CuRuZr$_{4}$ in Cmmm ((100) in-plane biaxial strain of +0.5%) was studied in PBEsol (remark: without LO-TO splitting), where its highest Γ-point phonon frequency equals 224 cm^-1.